Calculated properties

[harmonic transition-state theory on r²SCAN+rVV10//rev-vdW-DF2] reaction Ru(dmbd)* + O* → Ru* + CH3C(CH2)C(CH2)(CH3)O* on Ru(10-11), dmbd: 2,3-dimethylbutadiene (remark: the same calculation in rev-vdW-DF2 missed its lab check on barriers; the saddle is only one stage's, and another may be higher; DFT didn't follow the whole path): log10 of the forward rate constant in s⁻¹ at 200 °C, per site at unit coverages = -17.8, log10 of the forward rate constant in s⁻¹ at 300 °C, per site at unit coverages = -12.6, log10 of the forward rate constant in s⁻¹ at 400 °C, per site at unit coverages = -9.0, 300 °C reverse rate constant per site at unit coverages, log10(k/s⁻¹) = -3.0
[harmonic transition-state theory on optB88-vdW//rev-vdW-DF2] formation of 2 OH* from H2O* and O* on the Rh(111) facet (remark: the same calculation in rev-vdW-DF2 missed its lab check on barriers; a lower minimum lies just before the saddle): log10 of the forward rate constant in s⁻¹ at 200 °C, per site at unit coverages = 8.7, log10 of the forward rate constant in s⁻¹ at 300 °C, per site at unit coverages = 9.2, log10 of the forward rate constant in s⁻¹ at 400 °C, per site at unit coverages = 9.5
[harmonic transition-state theory on r²SCAN+rVV10//rev-vdW-DF2] reaction Si(CH3)(N(CH3)2)* → N(CH3)2* + SiCH3* on Mo(110) (remark: the same calculation in rev-vdW-DF2 missed its lab check on barriers): log10 of the forward rate constant in s⁻¹ at 200 °C = 10.4, log10 of the forward rate constant in s⁻¹ at 300 °C = 10.9, log10 of the forward rate constant in s⁻¹ at 400 °C = 11.2, 300 °C reverse rate constant per site at unit coverages, log10(k/s⁻¹) = 4.4
[harmonic transition-state theory on r²SCAN+rVV10//rev-vdW-DF2] reaction Ir(MeCp)(cod)* → Ir(cyclo[C(CH2)CHCHCHCH])(cod)* + H* on Ir(211), cod: 1,5-cyclooctadiene (remark: the same calculation in rev-vdW-DF2 missed its lab check on barriers): log10 of the forward rate constant in s⁻¹ at 200 °C = 9.3, log10 of the forward rate constant in s⁻¹ at 300 °C = 9.9, log10 of the forward rate constant in s⁻¹ at 400 °C = 10.4, 300 °C reverse rate constant per site at unit coverages, log10(k/s⁻¹) = -1.2, reactive sticking coefficient at 300 °C (log10) = 0.0